MnPdO<sub>4</sub> [No. 14], Va<sub>Pd</sub><sup>0</sup> defect, calculated in a cell of 36 atoms by PBEsol+DMFT -> largest screened d-shell local moment in the paramagnetic phase 2.871 μB, max. instantaneous d moment 3.097 μB